| crystal | system | theory | remark | E$_{onset}$(with defect) − E$_{onset}$(without defect) for the same atom's O K-edge absorption [eV] | change in oxygen K-edge X-ray absorption centroid energy from that of the same atom without the defect [eV] |
|---|---|---|---|---|---|
| amorphous indium gallium zinc oxide with an atomic ratio of In:Ga:Zn = 4:1:1 | O atom (of a hydroxyl; neighbours Ga at 2.05 Å (which has 6 O), In at 2.26 Å (5 O), In at 2.34 Å (6 O); H at 0.991 Å; 0.99 Å from the defect) at interstitial H (charge +1; as a hydroxyl; nearest metals Ga at 2.7 Å, In at 2.7 Å, In at 2.8 Å, In at 2.9 Å and In at 3.0 Å) | r2SCAN with a full core hole | such values missed their lab check; a learned potential made the glass; includes a lasting rearrangement of the glass | 1.89 | 0.98 |